Within r²SCAN+rVV10, the reaction HfCp(OMe)3 → Hf(C5H5)(OMe)2* + OMe* (HfCp(OMe)3 = (cyclopentadienyl)trimethoxohafnium) at a full inhibitor layer of acetylacetone (enol) (bound by Hacac → C5H7O2* + ½ H2; 2.7 per nm²), less one molecule per cell, on bare Cu(111) (1.48 nm² cell) (remark: the inhibitors move aside, over an unknown barrier) is found to have a Bader charge of the reacting Cu atom at the transition state of 0.20 e, a Bader charge of the reacting Hf atom at the transition state of 2.30 e and a Bader charge of the reacting O atom at the transition state of -1.17 e.